Calculated properties

fluorite TiO2 (space group Fm-3m) by GFN1-xTB (tight binding) -> energy relative to the anatase structure 298.4 meV/atom